| Compound | System | Theory | Remark | Result |
|---|---|---|---|---|
| dried amorphous SiO2, with strained, exposed Si and 1.4 free OH per nm² | reaction O-H* + SiH3(NiPr2) → O-SiH3* + HNiPr2 (first ligand exchange), slab area 1.45 nm² per cell | RPBE//r²SCAN+rVV10 | not checked against measurements; a more strongly bound state lies off this path; may bind too strongly, as part of the slab is held; one patch of a glass that a learned potential made; the gas binds more strongly elsewhere, from where a barrier would be higher | adsorption energy before reaction (negative if bound) 0.52 eV |
| H-terminated Si(110) (one H per surface Si atom) | etch step Br2(g) → Br (held as an anion, near the surface but with no covalent bond to it) + Br (on a further Si and its neighbour Si), with the surface's Si-Si parted (the first reaction of Br2 near the Si-Si chain bond of (*Si)(*SiH)2SiBr), supercell cross-section 1.25 nm² | HSE06-D3(BJ)//r²SCAN+rVV10 with a CCSD(T) cluster correction | not checked against measurements | adsorption energy before reaction (negative if bound) -0.34 eV; reaction energy (from the separated reactants to the product) 0.42 eV |
| Ge(100) (2×1) surface with two H per dimer, one on each dimer atom | reaction Ge-H* + ZnEt2 → Ge-Et* + ZnHEt (ligand's swap with surface hydrogen), periodic surface cell, 1.28 nm² | ωB97M-V//r²SCAN+rVV10 | not checked against measurements | adsorption energy before reaction (negative if bound) -0.61 eV; reaction energy (from the separated reactants to the separated products) -0.27 eV; reaction energy (from the separated reactants to the separated products, at the best site found) -0.34 eV; reaction energy (from the separated reactants to the adsorbed products, before desorption) -0.77 eV; desorption energy of the gaseous product 0.50 eV |
| Si0.5Ge0.5(100), with OH on each dimer's Si and H on its Ge, on alternate sides of the row | etch step (*GeH)(*Si)2Si(OH) + HBr(g) → (*GeH)(*Si)2SiBr + H2O(g) (HBr replacing OH), at the Si that starts bonded to O at 1.66, Si at 2.35, Si at 2.36 and Ge at 2.47 Å, whose 1.66 Å bond breaks, 1.22 nm² cell | HSE06-D3(BJ)//r²SCAN+rVV10 with a CCSD(T) cluster correction | not checked against measurements; one random arrangement of the alloy | adsorption energy before reaction (negative if bound) -0.39 eV; reaction energy (from the separated reactants to the separated products) -0.36 eV; reaction energy (from the separated reactants to the adsorbed products, before desorption) -0.70 eV; desorption energy of the gaseous product 0.34 eV |
| LiF(100) | ligand transfer F* + AlH(CH3)2 → H* + AlF(CH3)2, which hands H to a top Li atom (originally bonded to 5 F), 1.18 nm² cell | rev-vdW-DF2//r²SCAN+rVV10 | not checked against measurements | adsorption energy before reaction (negative if bound) -1.10 eV |
| fluorinated α-Al2O3(0001), with 10.2 F per nm² | ligand transfer F* + Zn(C2H5)2 → C2H5* + ZnF(C2H5), which hands C2H5 to a top Al atom (originally bonded to 2 O and 2 F), 1.37 nm² cell | HSE06-D3(BJ)//r²SCAN+rVV10 | not checked against measurements; the starting site has a lower form | adsorption energy before reaction (negative if bound) -0.77 eV; reaction energy (from the separated reactants to the separated products) 0.35 eV; reaction energy (from the separated reactants to the adsorbed products, before desorption) -0.78 eV; desorption energy of the gaseous product 1.13 eV |
| (111) CaF2 surface | ligand transfer F* + SiCl2(CH3)2 → Cl* + SiFCl(CH3)2, which hands Cl to a top Ca atom (originally bonded to 7 F), 1.52 nm^2 surface supercell | HSE06-D3(BJ)//r²SCAN+rVV10 | not checked against measurements | adsorption energy before reaction (negative if bound) -0.59 eV; reaction energy (from the separated reactants to the separated products) -0.70 eV; reaction energy (from the separated reactants to the adsorbed products, before desorption) -1.31 eV; desorption energy of the gaseous product 0.61 eV |
| a-AlOF | ligand transfer F* + CCl4 → Cl* + CFCl3, which hands Cl to a top Al atom (originally bonded to 4 F and 2 O), 1.39 nm^2 surface supercell | rev-vdW-DF2//r²SCAN+rVV10 | not checked against measurements; one site of one small amorphous model; the starting site has a lower form | adsorption energy before reaction (negative if bound) -0.44 eV; reaction energy (from the separated reactants to the separated products) 0.16 eV; reaction energy (from the separated reactants to the adsorbed products, before desorption) 0.73 eV |
| otherwise clean GaAs(001) c(4×4)α | reaction AsH2C(CH3)3(g) + CH3* → AsHC(CH3)3* + CH4(g) (exchange with a surface group; the molecule's H atom bonds to the surface group's C atom, and the rest of the molecule stays on the surface) at a surface Ga atom, an adjacent As H-terminated, middle dimer in its block, cell 1.28 nm² | HSE06-D3(BJ)//r²SCAN+rVV10 | not checked against measurements | adsorption energy before reaction (negative if bound) -1.17 eV; reaction energy (from the separated reactants to the separated products) -0.27 eV; reaction energy (from the separated reactants to the adsorbed products, before desorption) -0.50 eV; desorption energy of the gaseous product 0.23 eV |
| F-terminated wurtzite ZnO(10-10) with 11.9 F/nm² | ligand transfer F* + SiI4 → I* + SiFI3, which hands I to a top Zn atom (originally bonded to 4 F and 1 O), 1.34 nm^2 surface supercell | HSE06-D3(BJ)//r²SCAN+rVV10 | not checked against measurements; the surface is metastable, as it has a lower form | adsorption energy before reaction (negative if bound) -0.85 eV; reaction energy (from the separated reactants to the separated products) -1.37 eV; reaction energy (from the separated reactants to the adsorbed products, before desorption) -2.13 eV; desorption energy of the gaseous product 0.76 eV |
| otherwise hydrogen-covered AlN(0001) surface | reaction InCH3(g) + NH2* → NH(InH(CH3))* (insertion in a surface bond) at a surface Al atom, H-covered to 0.75 monolayer, next to an H-covered Al, 1.00 nm² periodic surface cell | HSE06-D3(BJ)//r²SCAN+rVV10 | not checked against measurements; the surface rearranged as it relaxed | adsorption energy before reaction (negative if bound) -2.68 eV; reaction energy (from the separated reactants to the product) -1.51 eV |
| (0001) face of 4H-SiC with one hydrogen atom bonded to every surface silicon atom | etch step (*C)3Si• + BCl3(g) → (*C)3SiCl + BCl2(g) (the dangling bond taking Cl from BCl3), supercell cross-section 0.98 nm² | HSE06-D3(BJ)//r²SCAN+rVV10 | not checked against measurements; on the hexagonally stacked one of this polytype's two terraces | adsorption energy before reaction (negative if bound) -0.41 eV; reaction energy (from the separated reactants to the separated products) 0.16 eV; reaction energy (from the separated reactants to the adsorbed products, before desorption) -0.18 eV; desorption energy of the gaseous product 0.33 eV |
| bare InP(110) facet | reaction MeOH → OMe* + H* (dissociative adsorption), periodic surface cell, 1.47 nm² | rev-vdW-DF2//r²SCAN+rVV10 | not checked against measurements | adsorption energy before reaction (negative if bound) -0.87 eV; reaction energy (from the separated reactants to the product) -0.37 eV |
| hydroxylated (0001) slab of hexagonal La2O3 bearing 10.0 OH per square nanometer of surface | reaction O-La(C5H5)2* + H2O → O-La(C5H5)(OH)* + CpH (co-reactant's ligand exchange; following O-H* + LaCp3 → O-La(C5H5)2* + CpH; the grafted La is bonded to one O and two OH of the surface), periodic surface cell, 1.20 nm² | HSE06-D3(BJ)//r²SCAN+rVV10 | not checked against measurements; the reference surface relaxed to a lower form; the surface rearranged as it relaxed | adsorption energy before reaction (negative if bound) -0.93 eV; reaction energy (from the separated reactants to the separated products) 0.33 eV; reaction energy (from the separated reactants to the adsorbed products, before desorption) -0.33 eV; desorption energy of the gaseous product 0.66 eV |
| amorphous Si3N4 with 4.3 NH2 and 4.3 NH per nm² | etch step (*N)2SiF2 + HF(g) → (*N)SiF3 + *NH (HF breaking the Si-N back bond, with a neighbouring group of the surface as the proton's relay; once the site has reacted with 1 HF), at the Si that starts bonded to F at 1.59, F at 1.61, N at 1.73 and N at 1.75 Å, whose 1.73 Å bond breaks, 1.16 nm² cell | rev-vdW-DF2//r²SCAN+rVV10 | not checked against measurements; a proton is already shared or passed in the adsorbed state; one patch of a glass that a learned potential made; one site of one small amorphous model; the surface is metastable, as it has a lower form | adsorption energy before reaction (negative if bound) -0.71 eV |
| (001) SnF4 surface | ligand transfer F* + BCl3 → Cl* + BFCl2, which hands Cl to a top Sn atom (originally bonded to 6 F; already with 2 Cl in place of as many F), 1.65 nm^2 surface supercell | ωB97M-V//r²SCAN+rVV10 | not checked against measurements | adsorption energy before reaction (negative if bound) -0.32 eV; reaction energy (from the separated reactants to the adsorbed products, before desorption) 0.19 eV |